Computed values

Within DFT-HSE06, BiNa2RbHg3As in P3m1 (remark: doubtful: it includes the strain energy of another functional's geometry) is found to have an energy of formation of -0.2 eV/atom.
Ni4PdPtMn2 in Pmm2 was studied in DFT-r2SCAN, where its energy of formation equals -0.3 eV/atom.
PbMgBa in P4/nmm was studied in rVV10, where its energy of formation equals -0.5 eV/atom.
Within DFT-r2SCAN, VGaMn3Se8 in R3m (remark: doubtful: it includes the strain energy of another functional's geometry) is found to have an energy of formation of -0.7 eV/atom.
MoTa4SSe9 in R3m was studied in rev-vdW-DF2 (remark: doubtful: it includes the strain energy of another functional's geometry), where its energy of formation equals -0.8 eV/atom.
InBiSe2 in P4/mmm was studied in DFT-r2SCAN, where its energy of formation equals -0.4 eV/atom.
Within PET-OMat-S (machine-learned potential), VZr2S2Se4 in P3m1 (remark: doubtful: it includes the strain energy of another functional's geometry) is found to have an energy of formation of -1.2 eV/atom.
Sc2IrNi2Pt in C2/c was studied in DFT-r2SCAN, where its energy of formation equals -0.8 eV/atom.
Within DFT-HSE06, Co2N in Pbcn is found to have an energy of formation of 0.6 eV/atom.
Within r²SCAN+SOC, Zr3Zn4Si2 in P-62m is found to have an energy of formation of -0.5 eV/atom.
Within rev-vdW-DF2, IrSnVS6 in Cm is found to have an energy of formation of -0.7 eV/atom.
BiNaS2 in Cm was studied in PET-OMAD-S (machine-learned potential), where its energy of formation equals -0.7 eV/atom.
Within DFT-PBEsol, Sr2Ti2P2OF2 in I4/mmm is found to have an energy of formation of -2.5 eV/atom.
Within MS-PBEl, TaSnSTe3 in P3m1 (remark: doubtful: it includes the strain energy of another functional's geometry) is found to have an energy of formation of -0.2 eV/atom.
PbTi2BaO6 in P4/mmm was studied in rMS-RPBEl (remark: doubtful: it includes the strain energy of another functional's geometry), where its energy of formation equals -2.6 eV/atom.
In3Ti2Sc in Cmmm was studied in DFT-r2SCAN, where its energy of formation equals -0.3 eV/atom.